DFT results

ZrNi2Cu (I4/mmm), (100) surface, 3.8 Å film / EAM (force field) / surface energy γ: 2.2 J/m2
Ir3Zn7(100) slab (C2/m), 6.7 Å film / DFT (LDA) (remark: doubtful: it includes the strain energy of another functional's geometry) / surface energy γ: 2.7 J/m2
Co3Pt3Ni (R3m), (11-20) surface, 4.0 Å film / EAM (force field) / surface energy γ: 2.5 J/m2
Au3Bi5Sb(10-10) slab (P31m), 17.6 Å film / optPBE-vdW (remark: doubtful: it includes the strain energy of another functional's geometry) / surface energy γ: 0.5 J/m2
IrB (P-6m2), (11-20) surface, 13.6 Å film / SOGGA / surface energy γ: 2.7 J/m2
MoO6V2(100) slab (P42/mnm), 4.7 Å film / DFT-HSE06 (remark: doubtful: it includes the strain energy of another functional's geometry) / surface energy γ: 0.7 J/m2
Al4Co5Ta(101) slab (P4/mmm), 8.2 Å film / DFT-r2SCAN / surface energy γ: 2.7 J/m2
Ag2AsS4Tl(100) slab (I222), 10.0 Å film / DFT-PBEsol (remark: doubtful: the cells may differ in a second way, such as a distortion that only some of them made, so their differences needn't come from the stated change) / surface energy γ: 0.2 J/m2